{"compound": "rhombohedral Sc2PBi", "space_group": "R-3m", "system": "(11-20) surface, 7.6 Å film", "method": "PBEsol", "surface energy [J m⁻²]": 1.24}
{"compound": "orthorhombic molybdenum hemicarbide (Mo2C)", "space_group": "Pnnm", "system": "(0 0 1) surface, 10.5 Å film", "method": "r2SCAN+D3(BJ)-ATM", "surface energy [J m⁻²]": 3.50}
{"compound": "monoclinic LiSnBr3", "space_group": "P21/m", "system": "(0 1 0) surface, 8.6 Å film", "method": "optB88-vdW", "remark": "doubtful: it includes the strain energy of another functional's geometry", "surface energy [J m⁻²]": 0.23}
{"compound": "monoclinic TaW2Mo8", "space_group": "C2/m", "system": "(0 0 1) surface, 17.8 Å film", "method": "HSE06", "remark": "doubtful: it includes the strain energy of another functional's geometry", "surface energy [J m⁻²]": 3.69}
{"compound": "tetragonal AgInSn2", "space_group": "P4/mmm", "system": "(1 1 0) surface, 4.7 Å film", "method": "r2SCAN+SOC", "surface energy [J m⁻²]": 0.45}
{"compound": "tetragonal BaPt4Si4", "space_group": "I4/m", "system": "(1 0 0) surface, 12.7 Å film", "method": "PBEsol", "surface energy [J m⁻²]": 1.37}
{"compound": "tetragonal RuIr5", "space_group": "P4/mmm", "system": "(1 1 0) surface, 5.7 Å film", "method": "r2SCAN", "surface energy [J m⁻²]": 3.23}
{"compound": "AgZn2Ga", "space_group": "R3m", "system": "(11-20) surface, 5.8 Å film", "method": "r2SCAN", "remark": "doubtful: it includes the strain energy of another functional's geometry", "surface energy [J m⁻²]": 0.73}
{"compound": "orthorhombic In2Ga3As3Sb2", "space_group": "Imm2", "system": "(1 0 0) surface, 4.2 Å film", "method": "r2SCAN", "surface energy [J m⁻²]": 0.43}
{"compound": "hexagonal Zr3NbC2N2", "space_group": "P-6m2", "system": "(11-20) surface, 6.3 Å film", "method": "PBEsol", "surface energy [J m⁻²]": 3.13}
{"compound": "hexagonal PtNi2Cu3", "space_group": "P-6m2", "system": "(11-20) surface, 3.9 Å film", "method": "EAM (force field)", "surface energy [J m⁻²]": 2.12}
{"compound": "LiScSi2O6 clinopyroxene", "space_group": "C2/c", "system": "(0 0 1) surface, 7.5 Å film", "method": "r2SCAN", "surface energy [J m⁻²]": 1.56}